compound & symmetry & system & theory & remark & result \\
\hline
β-trisilicon tetranitride & - & iron interstitial defect, net spin 2 μB at charge 0 and 3 μB at charge -1, in a metastable form at charge 0 & HSE06 & a lower electronic state was found; such values missed their lab check & emission FWHM at 0 K for electron capture in charge state 0 0.40 eV; luminescence band width at 0 K for capture of a hole by the defect with charge -1 0.46 eV \\
monoclinic hafnium dioxide & P21/c, monoclinic & ruthenium on the hafnium site, net spin 3 μB at charge +1 and 2 μB at charge 0 & r²SCAN & such values missed their lab check & emission FWHM at 0 K for electron capture in charge state +1 0.49 eV \\
diamond cubic elemental silicon & - & hydrogen–vacancy defect pair (H_i–V_Si), net spin 1 μB at charge 0 and 2 μB at charge -1 & HISS & the spin is unsure; such values missed their lab check & emission FWHM at 0 K for electron capture in charge state 0 0.14 eV \\
hexagonal gallium(III) nitride & - & oxygen interstitial defect, net spin 1 μB at charge +1 and 0 μB at charge 0 & HISS & the same atoms are lower as another defect; such values missed their lab check & emission FWHM at 0 K for electron capture in charge state +1 0.36 eV \\
4H-carborundum & P63mc, hexagonal & vacancy–arsenic defect pair (V_C–As_Si), on the hexagonal site of Si and the quasi-cubic site of C, net spin 0 μB at charge +3 and 1 μB at charge +2 & r²SCAN & the pair isn't bound at some charges; such values missed their lab check & emission FWHM at 0 K for electron capture in charge state +3 0.35 eV \\
monoclinic zirconium oxide & - & osmium on the zirconium site, net spin 3 μB at charge +1 and 2 μB at charge 0 & DD-r²SCAN & the host also self-traps holes; such values missed their lab check & luminescence band width at 0 K for capture of a hole by the defect with charge 0 0.54 eV \\
β-gallia & - & carbon on the oxygen site, on the O site with 3 Ga neighbours at a mean 1.87 Å, net spin 0 μB at charge 0 and 1 μB at charge -1 & HSE06 & one vibration describes it poorly; the host also self-traps holes; such values missed their lab check & luminescence band width at 0 K for capture of a hole by the defect with charge -1 0.42 eV \\
corundum (aluminium oxide) & - & cadmium on the aluminum site, net spin 1 μB at charge 0 and 0 μB at charge -1 & r²SCAN & such values missed their lab check & emission FWHM at 0 K for electron capture in charge state 0 0.57 eV \\
zinc-blende SiGe & - & rhenium on the silicon site, an ordered alloy, net spin 1 μB at charge 0 and 0 μB at charge -1 & r²SCAN & such values missed their lab check & emission FWHM at 0 K for electron capture in charge state 0 0.08 eV; luminescence band width at 0 K for capture of a hole by the defect with charge -1 0.07 eV \\
α-quartz silicon dioxide & P3221, trigonal & osmium on the silicon site, net spin 3 μB at charge -1 and 2 μB at charge -2, in a metastable form at charge -2 & r²SCAN & such values missed their lab check & luminescence band width at 0 K for capture of a hole by the defect with charge -2 0.60 eV \\
wurtzite AlN & P63mc & Be on Al's site next to a vacancy of Al, net spin 0 μB at charge 0 and 1 μB at charge -1 & DD-r²SCAN & the spin is unsure; may be a broken-symmetry spin state; such values missed their lab check & emission FWHM at 0 K for electron capture in charge state 0 0.42 eV; luminescence band width at 0 K for capture of a hole by the defect with charge -1 0.57 eV \\